## gas-phase dissociative electron attachment e⁻ + AlHMe → AlH + CH3⁻
PBE0-D3(BJ)//ωB97X-D3(BJ) results
remark: not checked against measurements
thermodynamic threshold (T = 0 K): 2.14 eV